{"formula": "Hf4Zr2Se11S", "case": "2D form", "xc": "DFT-r2SCAN", "remark": "doubtful: it includes the strain energy of another functional's geometry", "enthalpy of mixing from the two-dimensional end members Hf2ZrS6 and Hf2ZrSe6 of the same structure type [meV/atom]": -0.588}
{"formula": "Hf4Zr2Se7S5", "case": "2D form", "xc": "HSE03", "remark": "doubtful: it includes the strain energy of another functional's geometry", "enthalpy of mixing from the two-dimensional end members Hf2ZrS6 and Hf2ZrSe6 of the same structure type [meV/atom]": -1.063}